{"compound": "EtOH adsorbed on fluorinated anatase TiO2(001), with 4.7 terminal F per nm²", "system": "0.78 intact molecules per nm²", "method": "r²SCAN+rVV10", "remark": "the real surface's reconstruction is left out", "shortest bond from adsorbate O to surface Ti [Å]": 2.05, "shortest hydrogen bond (O-H···F, from the adsorbate's H to the acceptor) [Å]": 1.92, "largest change in C-O bond length on adsorption [Å]": 0.034, "largest change in O-H bond length on adsorption [Å]": 0.019}